a (010)-oriented BaAg surface [Pnma] (4.9 Å slab) was studied in DFT-r2SCAN, where its mean distance to the nearest neighbour equals 3.037 Å, its distance between the film's outermost nuclei equals 2.729 Å and its shortest distance between two atoms equals 2.739 Å.

Within DFT-HSE06, a (11-20)-oriented Lu2Te3 surface [R-3] (11.0 Å slab) is found to have a mean distance to the nearest neighbour of 2.939 Å, a distance between the film's outermost nuclei of 10.55 Å and a shortest distance between two atoms of 2.846 Å.